Pt6SbAsTe2 [R3m], spin-orbit: if heavy by the Boltzmann equation for a metal (r2SCAN, scaled by Ziman's formula, with PBEsol's spin-orbit correction) -> phonon-limited resistivity at 77 K by Ziman's formula in r2SCAN, with any correction for spin-orbit coupling 4.88 μΩ cm
trigonal TaVC [P3m1], spin-orbit: if heavy by the Boltzmann equation for a metal (r2SCAN, scaled by Ziman's formula, with PBEsol's spin-orbit correction) -> phonon-limited resistivity at 77 K by Ziman's formula in r2SCAN, with any correction for spin-orbit coupling 2.80 μΩ cm
hexagonal PtTe [P63mc], spin-orbit: if heavy by the Boltzmann equation for a metal (r2SCAN, scaled by Ziman's formula, with PBEsol's spin-orbit correction) -> phonon-limited resistivity at 77 K by Ziman's formula in r2SCAN, with any correction for spin-orbit coupling 5.94 μΩ cm
tetragonal ScSbTe [P4/nmm], spin-orbit: if heavy by the Boltzmann equation for a metal (r2SCAN, scaled by Ziman's formula, with PBEsol's spin-orbit correction) -> phonon-limited resistivity at 77 K by Ziman's formula in r2SCAN, with any correction for spin-orbit coupling 4.83 μΩ cm
rhombohedral ZrTaC2 [R-3m] by the Boltzmann equation for a metal (r2SCAN, scaled by Ziman's formula, with PBEsol's spin-orbit correction) -> phonon-limited resistivity at 77 K by Ziman's formula in r2SCAN, with any correction for spin-orbit coupling 1.94 μΩ cm
tetragonal YBiTe [P4/nmm], spin-orbit: if heavy by the Boltzmann equation for a metal (r2SCAN, scaled by Ziman's formula, with PBEsol's spin-orbit correction) -> phonon-limited resistivity at 77 K by Ziman's formula in r2SCAN, with any correction for spin-orbit coupling 9.12 μΩ cm
AcZnIn [P63mc], spin-orbit: if heavy by the Boltzmann equation for a metal (r2SCAN, scaled by Ziman's formula, with PBEsol's spin-orbit correction) -> phonon-limited resistivity at 77 K by Ziman's formula in r2SCAN, with any correction for spin-orbit coupling 10.91 μΩ cm
cubic ScHf7Os8 [Pm-3m], spin-orbit: if heavy by the Boltzmann equation for a metal (r2SCAN, scaled by Ziman's formula, with PBEsol's spin-orbit correction) -> phonon-limited resistivity at 77 K by Ziman's formula in r2SCAN, with any correction for spin-orbit coupling 0.55 μΩ cm
TiTa5Re4 [P4/mmm], spin-orbit: if heavy by the Boltzmann equation for a metal (r2SCAN, scaled by Ziman's formula, with PBEsol's spin-orbit correction) -> phonon-limited resistivity at 77 K by Ziman's formula in r2SCAN, with any correction for spin-orbit coupling 1.09 μΩ cm
rhombohedral Hf2B2N [R-3m] by the Boltzmann equation for a metal (r2SCAN, scaled by Ziman's formula, with PBEsol's spin-orbit correction) -> phonon-limited resistivity at 77 K by Ziman's formula in r2SCAN, with any correction for spin-orbit coupling 1.26 μΩ cm
Ti3W4C7 [R-3m], spin-orbit: if heavy by the Boltzmann equation for a metal (r2SCAN, scaled by Ziman's formula, with PBEsol's spin-orbit correction) -> phonon-limited resistivity at 77 K by Ziman's formula in r2SCAN, with any correction for spin-orbit coupling 2.39 μΩ cm
tetragonal MoReAl2Si2 [P4mm], spin-orbit: if heavy by the Boltzmann equation for a metal (r2SCAN, scaled by Ziman's formula, with PBEsol's spin-orbit correction) -> phonon-limited resistivity at 77 K by Ziman's formula in r2SCAN, with any correction for spin-orbit coupling 11.88 μΩ cm
Pt3Sn2Bi [Cmcm] by the Boltzmann equation for a metal (r2SCAN, scaled by Ziman's formula, with PBEsol's spin-orbit correction) -> phonon-limited resistivity at 77 K by Ziman's formula in r2SCAN, with any correction for spin-orbit coupling 8.74 μΩ cm
ZrPd2Pt [P4/mmm], spin-orbit: if heavy by the Boltzmann equation for a metal (r2SCAN, scaled by Ziman's formula, with PBEsol's spin-orbit correction) -> phonon-limited resistivity at 77 K by Ziman's formula in r2SCAN, with any correction for spin-orbit coupling 2.50 μΩ cm
rhombohedral LuScSb2 [R-3m], spin-orbit: if heavy by the Boltzmann equation for a metal (r2SCAN, scaled by Ziman's formula, with PBEsol's spin-orbit correction) -> phonon-limited resistivity at 77 K by Ziman's formula in r2SCAN, with any correction for spin-orbit coupling 3.14 μΩ cm
tetragonal Sc2IrPt [P4/mmm], spin-orbit: if heavy by the Boltzmann equation for a metal (r2SCAN, scaled by Ziman's formula, with PBEsol's spin-orbit correction) -> phonon-limited resistivity at 77 K by Ziman's formula in r2SCAN, with any correction for spin-orbit coupling 2.73 μΩ cm
tetragonal MgPt5Si [P4/mmm], spin-orbit: if heavy by the Boltzmann equation for a metal (r2SCAN, scaled by Ziman's formula, with PBEsol's spin-orbit correction) -> phonon-limited resistivity at 77 K by Ziman's formula in r2SCAN, with any correction for spin-orbit coupling 4.07 μΩ cm
rhombohedral Pt5Te6 [R-3m], spin-orbit: if heavy by the Boltzmann equation for a metal (r2SCAN, scaled by Ziman's formula, with PBEsol's spin-orbit correction) -> phonon-limited resistivity at 77 K by Ziman's formula in r2SCAN, with any correction for spin-orbit coupling 5.26 μΩ cm
orthorhombic TaMo [Imma] by the Boltzmann equation for a metal (r2SCAN, scaled by Ziman's formula, with PBEsol's spin-orbit correction) -> phonon-limited resistivity at 77 K by Ziman's formula in r2SCAN, with any correction for spin-orbit coupling 0.99 μΩ cm
Hf4Ni3CuSn4 [P-43m], spin-orbit: if heavy by the Boltzmann equation for a metal (r2SCAN, scaled by Ziman's formula, with PBEsol's spin-orbit correction) -> phonon-limited resistivity at 77 K by Ziman's formula in r2SCAN, with any correction for spin-orbit coupling 3.46 μΩ cm
TaPt2 [Cmcm], spin-orbit: if heavy by the Boltzmann equation for a metal (r2SCAN, scaled by Ziman's formula, with PBEsol's spin-orbit correction) -> phonon-limited resistivity at 77 K by Ziman's formula in r2SCAN, with any correction for spin-orbit coupling 5.52 μΩ cm
rhombohedral LiAu2 [R-3m], spin-orbit: if heavy by the Boltzmann equation for a metal (r2SCAN, scaled by Ziman's formula, with PBEsol's spin-orbit correction) -> phonon-limited resistivity at 77 K by Ziman's formula in r2SCAN, with any correction for spin-orbit coupling 1.25 μΩ cm